1. (0001) face of beta-Si3N4 carrying 6.0 NH2 sites and 6.0 NH sites per nm², band of the N-H stretch of hydrogen-bonded NH2 bonded to Hf and Si (the lower in wavenumber of 2 such; one mode per cell) at the reacting site before the step N-H* + N-Hf(NH2)3* → (N)2Hf(NH2)2* + NH3 (earlier: HfCl4 binds at N-H and loses Cl as HCl, then NH3 replaces the grafted group's Cl with NH2, releasing HCl (three times)), 1.5 nm² surface cell: r2SCAN+rVV10 mean length of the stretching bonds 1.030 Å, Cartesian force constant between the bond's two atoms (along the bond) 34.6 eV/Å², hydrogen-bond length from H to N 2.08 Å
2. pristine Ru(0001), band of the C-C stretch of CH3 bonded to C (2 modes per cell) at the reacting site after the step ZnEt* → Zn* + Et* (earlier: ZnEt2 dissociates at its bond to Et), 1.0 nm² surface cell: r2SCAN+rVV10 (remark: the product may have lower forms) mean length of the stretching bonds 1.536 Å, Cartesian force constant between the bond's two atoms (along the bond) 15.6 eV/Å²
3. a-SiO2 (4.1 OH/nm²), band of the Si-O stretch of OH bonded to Hf and Si (one mode per cell) at the reacting site after the step O-H* + O-Hf(OMe)3* → (O)2Hf(OMe)2* + MeOH (earlier: Hf(OMe)4 monomer binds at O-H and loses OMe as MeOH), 1.5 nm² surface cell: r2SCAN+rVV10 (remark: one small patch, and a learned potential made the glass; the product may have lower forms) mean length of the stretching bonds 1.677 Å, Cartesian force constant between the bond's two atoms (along the bond) 18.8 eV/Å²
4. Ge(100)-2×1 saturated with one OH and one H per dimer (OH groups aligned on one side of the row), band of the Ge-O stretch of OH bonded to Ge (2 modes per cell) at the reacting site after the step O-H* + Hf(NEtMe)4 → O-Hf(NEtMe)3* + HNEtMe, 1.3 nm² surface cell: rev-vdW-DF2 (remark: the product may have lower forms) mean length of the stretching bonds 1.827 Å